Calculated properties

Task: estimate the DFT-r2SCAN result for Ge2BiIn3Te8 [Pm].
Answer: mean distance from the In site to its 6 nearest neighbours 3.094 Å

Q: What does DFT-PBEsol give for ScCu2InO4 [C2/m]?
A: The mean distance from the In site to its 6 nearest neighbours is 2.181 Å.